Ba3BiN (R3m)
functional: r²SCAN+rVV10
energy of formation: -1.03 eV/atom

alpha-quartz GeO2 (P3121)
functional: r²SCAN+rVV10
energy of formation: -1.80 eV/atom
experiment: formation enthalpy = -131.7 kcal/mol (quartz type)